We ran DFT (PBEsol) on V2Nb2Ge3 (space group R-3m) (on the lattice of Ti2Nb2Ge3) and found that its density of electronic states g(E) within roughly 0.2 eV on either side of the Fermi level is 1.020 states/eV per atom, its spin polarization near the Fermi level is 57.49 % and its largest local magnetic moment (spin contribution) is 0.918 μB.

We ran r2SCAN meta-GGA on Pb6Mg2TeSSe6 (space group I4mm) (on the lattice of Pb6Cd2TeSSe6) and found that its calculated energy band gap is 0.55 eV.

We ran BEEF-vdW on Ti3MoCo4 (space group R-3m) and found that its volume is 13.4 Å³ per atom.

When Sr2Mn4Si3Ge (space group Amm2) (at 2 GPa) is calculated with DFT (PBEsol), the density of electronic states g(E) within roughly 0.2 eV on either side of the Fermi level is 0.597 states/eV per atom, the spin polarization near the Fermi level is -30.58 % and the largest local magnetic moment (spin contribution) is 1.972 μB.

When VTe2 (space group P63mc) (at 2 GPa) is calculated with SOGGA11 (remark: doubtful), the total magnetic moment per atom is 0.00 μB/atom.

When NbSn2S2Se4 (space group P3m1) is calculated with r²SCAN+D3(BJ), the density of electronic states g(E) within roughly 0.2 eV on either side of the Fermi level is 0.543 states/eV per atom.

When Zr3Se2 (space group I4/mmm) (at 4.5 GPa) is calculated with rVV10, the density of electronic states g(E) within roughly 0.2 eV on either side of the Fermi level is 0.462 states/eV per atom.

We ran DFT (PBEsol) on NbTi2O6 (space group P-31m) (remark: doubtful) and found that its ΔE_f is -2.96 eV atom⁻¹.

When IrSn2 (space group Fm-3m) is calculated with r2SCAN meta-GGA, the elastic stiffness c44 is 34.37 GPa, the Voigt-Reuss-Hill Poisson ratio ν_VRH is 0.370, the longitudinal sound velocity v_l (polycrystalline) is 4.016 km s⁻¹, the transverse sound velocity v_t of the polycrystalline aggregate is 1.826 km s⁻¹ and the elastic-constant Debye temperature T_D is 220.4 K.

We ran HSE06+D3(BJ) on C23H6F10O2S2 (space group P-1) (at 1 GPa) and found that its calculated E_g (direct) is 1.864 eV.

We ran DFT (PBEsol) on UPO (space group P4/nmm) (remark: doubtful) and found that its calculated energy band gap is 0.00 eV.

When TaAsSe (space group P4/nmm) (on the lattice of UAsSe) is calculated with HSE06 hybrid DFT, the density of electronic states g(E) within roughly 0.2 eV on either side of the Fermi level is 0.391 states/eV per atom.